O vacancy in the interface region of SiO$_{2}$ on relaxed Si$_{0.5}$Ge$_{0.5}$(001), within a-SiO$_{2}$, 0.0 Å beyond interface 1, first shell of 2 Si by hybrid DFT (HSE06) (remark: one site in one model; one charge is only metastable; this method missed its lab check) → vertical level above valence band of Si0.5Ge0.5 (charge -2 to -1) 0.74 eV, relaxation energy after the vertical transition (charge -2 to -1) 0.44 eV, mass-weighted displacement ΔQ between the charge states (-1/-2) 2.5 amu^½ Å